DFT results

Crystal	Symmetry	Functional	Result
ScMgAgSn	Pmmm	r2SCAN	quadrupole coupling size (Mg) 4.30 MHz; highest NQR line (Mg) 1.15 MHz; field gradient Vzz (Ag) 3.45 ×10²¹ V/m²; field gradient's asymmetry (Ag) 0.25; field gradient Vzz (Sn) 20.0 ×10²¹ V/m²; field gradient's asymmetry (Sn) 0.33
CaLaRh₄In₂	P6̄m2	r2SCAN	quadrupole coupling size (La) 8.05 MHz; highest NQR line (La) 1.73 MHz; field gradient Vzz (In) 16.7 ×10²¹ V/m²; field gradient's asymmetry (In) 0.00; quadrupole coupling size (In) 311 MHz; highest NQR line (In) 51.8 MHz